Q: What does HSE06 give for CsK2Ag3C6 in C2/m?
A: The mean distance from the Ag site to its 2 nearest neighbours is 2.038 Å.